{"formula": "In₃GaAl₂AsSb₅", "sg": "P1, No. 1", "xc": "r²SCAN", "theoretical VBM–CBM gap [eV]": 0.6}
{"formula": "(001)-oriented AgInBi surface", "sg": "Immm, No. 71", "case": "11.7 Å film", "xc": "GGA-PBEsol", "E_surf [J m-2]": 0.8}